Calculated properties

formula; space group; system; theory; remark; maximum zone-center phonon frequency (no LO-TO splitting) [1/cm]
Ta5W; P-3m1; at 16 GPa; DFT-PBEsol; without LO-TO splitting; 201
AlB₅P₅As; Pm, monoclinic; uniaxial strain ε = +1% along [010]; DFT-PBEsol; without LO-TO splitting; 753
In2Si2S3O3; P1; +2% uniaxial strain along [001]; DFT-HSE06; without LO-TO splitting; 880
Zr₆PdIn; Pm3̄, cubic; -; DFT-HSE06; without LO-TO splitting; 243